Ta2W3Nb2 (R-3m, #166) by DFT (PBEsol) => resistivity at 300 K 8 μΩ cm